Calculations on V2Ni3 (space group Cmcm, No. 63) with HSE06 (remark: doubtful) yield an atomic volume of 11.6 A^3/atom.